Computed values

We ran r²SCAN with HSE06's edges on O6 Rb1 Se2 Y1 (Pnma) and found that its electron Schottky barrier height ΦBn at the interface with Al(001) from r2SCAN with HSE06 band edges is 2.34 eV and its hole Schottky barrier at the interface with aluminum (001) from r2SCAN using HSE06 band edges is 3.40 eV.